| Compound | System | Functional | Remark | Result |
|---|---|---|---|---|
| loss of one H atom from adsorbed NH$_2$NH to the Ru(0001) surface, leaving NH$_2$N* and H* | - | harmonic transition-state theory on rev-vdW-DF2 | this method missed its lab check on barriers | log10(k$_f$/s⁻¹) at 200 °C 1.7; log10(k$_f$/s⁻¹) at 300 °C 3.8; log10(k$_f$/s⁻¹) at 400 °C 5.3; log10(k$_{rev}$/s⁻¹) at 300 °C, per site at unit coverages 0.5 |
| loss of one H atom from adsorbed CHCHCHCH(CH)O to the Mo(111) surface, leaving CHCHCHCH(C)O* and H* | - | harmonic transition-state theory on rev-vdW-DF2 | this method missed its lab check on barriers | log10(k$_f$/s⁻¹) at 200 °C 11.4; log10(k$_f$/s⁻¹) at 300 °C 11.7; log10(k$_f$/s⁻¹) at 400 °C 11.9; log10(k$_{rev}$/s⁻¹) at 300 °C, per site at unit coverages 5.1 |
| reaction Ir(EtCp)(cod)* + O* → Ir(cyclo[C(CHCH3)CHCHCHCH])(cod)* + OH* on Ir(111) precovered with 5.0 O per nm² | 1.61 nm² cell, cod: 1,5-cyclooctadiene | harmonic transition-state theory on rev-vdW-DF2 | this method missed its lab check on clean surfaces' barriers; may be too fast, as any rise to the separated fragments isn't counted | log10 of the forward rate coefficient in s⁻¹ per surface site at 200 °C, for unit coverages of the reactants 3.4; log10 of the forward rate coefficient in s⁻¹ per surface site at 300 °C, for unit coverages of the reactants 5.1; log10 of the forward rate coefficient in s⁻¹ per surface site at 400 °C, for unit coverages of the reactants 6.3 |
| SiH* → H* + Si* on Rh(111) | - | harmonic transition-state theory on RPBE//rev-vdW-DF2 | the saddle is mainly another motion than the bond's breaking | log10(k$_f$/s⁻¹) at 200 °C 6.8; log10(k$_f$/s⁻¹) at 300 °C 7.9; log10(k$_f$/s⁻¹) at 400 °C 8.7; log10(k$_{rev}$/s⁻¹) at 300 °C, per site at unit coverages 7.5 |
| elementary step SiHBr$_3$* + * → SiBr$_3$* + H* on tetragonal MoSi$_2$(112) with Si termination | - | harmonic transition-state theory on RPBE//rev-vdW-DF2 | the reactant is unbound in this method, so this means little | log10(k$_f$/s⁻¹) at 200 °C 7.1; log10(k$_f$/s⁻¹) at 300 °C 8.0; log10(k$_f$/s⁻¹) at 400 °C 8.7 |
| reaction Rh(acac)3* → Rh(acac)2* + acac* on Al/Rh-terminated RhAl(110) | acac: acetylacetonate | harmonic transition-state theory on RPBE//rev-vdW-DF2 | DFT didn't follow the whole path; the reactant is unbound in this method, so this means little | log10(k$_f$/s⁻¹) at 200 °C 3.2; log10(k$_f$/s⁻¹) at 300 °C 4.9; log10(k$_f$/s⁻¹) at 400 °C 6.1 |
| the reaction SiCl2OCH(CH3)2* → SiClOCH(CH3)2* + Cl* on Si-terminated C54-TiSi2(111) | - | harmonic transition-state theory on r2SCAN+rVV10//rev-vdW-DF2 | the same calculation in rev-vdW-DF2 missed its lab check on barriers | log10(k$_f$/s⁻¹) at 200 °C 8.1; log10(k$_f$/s⁻¹) at 300 °C 8.9; log10(k$_f$/s⁻¹) at 400 °C 9.5; log10(k$_{rev}$/s⁻¹) at 300 °C, per site at unit coverages 11.2 |